Calculated properties

carborundum (space group No. 186), 4H, compression ∥ [2-1-10], uniaxial stress condition
functional: r2SCAN
bond distance r_Si–C (bond stretched most by the load, compressive strain 10%): 1.865 angstrom
bond distance r_Si–C (bond stretched most by the load, compressive strain 12%): 1.860 angstrom
bond distance r_Si–C (bond stretched most by the load, compressive strain 14%): 1.855 angstrom
bond distance r_Si–C (bond stretched most by the load, compressive strain 16%): 1.849 angstrom